First-principles data

Crystal & Theory & Shortest bond from adsorbate Mo to surface Mo [Å] & Minimum adsorbate–surface C–Mo distance [Å] & Minimum adsorbate–surface O–Mo distance [Å] & d(Mo–C) in the adsorbate [Å] & Longest C–C bond in the adsorbed species [Å] & d(Mo–H) in the adsorbate [Å] \\
\hline
adsorbed MoO(C6H6) on Mo(110) & rev-vdW-DF2 & 2.43 & 2.17 & 2.10 & 2.40 & 1.48 & 2.03 \\